First-principles data

An O atom (bonded to 2 In, 1 Ga and 1 Zn at 1.86 to 2.51 Å) in amorphous InGaZnO$_{4}$ (defect-free, quenched sample 4) was studied in r2SCAN with semicore states (remark: such values missed their lab check; a learned potential made the glass), where its ¹⁷O quadrupolar coupling constant C_Q equals -2.90 MHz.